crystal, symmetry, case, functional, remark, result
SnSSe, -, two-dimensional (2D) nanosheet, rSCAN, doubtful, electron affinity χ 5.08 eV
SnPbSi2Ge4, Fmm2, -1.5% biaxial strain in the (001) plane, DFT (PBEsol), -, maximum first-shell Pb–neighbour separation r_max 2.656 Å; (001) out-of-plane strain 1.302 %
SnPdSb2, "R3m, #160", -, DFT (PBEsol), -, density of electronic states g(E) within roughly 0.2 eV on either side of the Fermi level 0.409 states/eV per atom; average Fermi velocity 6.949 10⁵ m/s
V3SSe2Te3, -, "sheet, on the lattice of Pt3SSe2Te3", DFT-LDA, -, computed band gap E_g 0.00 eV
Cu3Rb2S4, "Fmmm, #69", -, AM05, doubtful: it includes the strain energy of another functional's geometry, formation energy -0.43 eV/atom
Al2Sc3N5, "Immm, #71", -, PET-OMat-S (machine-learned potential), -, formation energy -1.61 eV/atom
Fe6CoPt, P4/mmm, "-3.6% uniaxial strain along [110], other dimensions held", EAM (force field), -, "strain energy per atom 13.17 meV per atom; σ (uniaxial, tension positive) -10.28 GPa"
Sn4Cu3Au4Pd, "C2/m, #12", -2.4% uniaxial strain along [001], r2SCAN meta-GGA, -, cell parameter a 5.844 Å; length of lattice vector b 13.13 Å; unit-cell edge length c 5.682 Å; density 11.90 g/cm^3; average nearest-neighbor distance ⟨d_NN⟩ 2.701 Å; shortest Cu–neighbor distance in the first coordination shell 2.651 Å
Ca3Ag3AsP2, P3, -, PET-OMat-S (machine-learned potential), -, transverse sound velocity v_t of the polycrystalline aggregate 2.728 km/s; Θ_D (elastic) 328.1 K
Mo2TiSi6, "C222, #21", -, PW91, -, density of electronic states g(E) within roughly 0.2 eV on either side of the Fermi level 0.384 states/eV per atom
Zn2TeS, "P4/mmm, #123", -, r2SCAN meta-GGA, -, density of electronic states g(E) within roughly 0.2 eV on either side of the Fermi level 0.218 states/eV per atom; average Fermi velocity 5.845 10⁵ m/s
1T-hafnium disulfide, -, -, GW (G₀W₀@LDA), -, computed minimum direct band gap 2.878 eV